Simulation summary

| crystal | case | functional | remark | C_Q (e²qQ/h) of ¹¹⁵In [MHz] |
|---|---|---|---|---|
| amorphous InGaZnO₄ with a low mass density of 5.24 g cm⁻³ | In atom (bonded to 6 O; to 5 O without the defect; 2.60 Å from the defect) at interstitial H (charge +1; as a hydroxyl; nearest metals Ga at 2.3 Å, Zn at 2.6 Å, In at 2.6 Å, Zn at 3.1 Å and Zn at 3.4 Å) | LAK on r2SCAN geometries | such values missed their lab check, which had only other elements; a learned potential made the glass; the sign means little, as η is near 1 | -215 |